DFT results

B3LYP-D4/C-PCM run on first-formed intermediate in the aqueous reaction of HF2⁻ with the ZrO2 model cluster ZrF3-OZr(OH)3 that breaks the zirconium–oxygen bond, 3 further explicit waters, etchant at 1 mol/L, a path on which the metal first binds the new group; at this point: with the bond whole and a new group other than water on the metal finished: Zr-O distance (bond to the leaving group) = 2.022 Å
B3LYP-D4/C-PCM run on 1st TS of Zr-O scission in ZrO2 wet etching (etchant HF, water solvent, cluster model Zr(OH)3-OZr(OH)3), 3 further explicit waters, etchant at 1 mol/L, a path on which the metal first binds the new group; at this point: Zr-F forms finished: Zr-O distance (bond to the leaving group) = 2.130 Å, magnitude of the imaginary frequency = 107 cm-1, Zr-F distance (forming bond) = 2.958 Å, angle between the forming bond and the bond to the leaving group = 74 degrees
ωB97X-D3(BJ) run on protonolysis reaction ZrCl4(g) + HCOOH(g) → Zr(HCOO)Cl3(g) + HCl(g) finished: Zr-O distance (new bond in the first product) = 2.17 Å, Zr-O Mayer bond order (new bond in the first product) = 1.05, Hirshfeld charge on the Zr in the first product = 0.67 e, H-Cl distance (new bond in the second product) = 1.28 Å, H-Cl Mayer bond order (new bond in the second product) = 0.99
ωB97X-D3(BJ) run on gaseous Zr(OtBu)⁺, triplet, cation of: (tert-butoxo)zirconium finished: Zr-O distance = 1.807 Å